DFT results

| Crystal | System | Theory | Remark | log10 of the rate constant of the forward reaction in s⁻¹ at 200 °C | log10 of the rate constant of the forward reaction in s⁻¹ at 300 °C | log10 of the rate constant of the forward reaction in s⁻¹ at 400 °C | log10(reaction probability per collision from the gas) at 300 °C, site blocking by the layer ignored |
|---|---|---|---|---|---|---|---|
| reaction Ru(CH2CHCHCH2)(PhEt)* → Ru(cyclo[C(CHCH3)CHCHCHCHCH])(CH2CHCHCH2)* + H* on Ru(0001) precovered with 1.3 PhEt per nm² | 1.59 nm² cell, PhEt: ethylbenzene | harmonic transition-state theory on rev-vdW-DF2 | this method missed its lab check on clean surfaces' barriers; may be too fast, as any rise to the separated fragments isn't counted | 9.8 | 10.3 | 10.7 | 0.0 |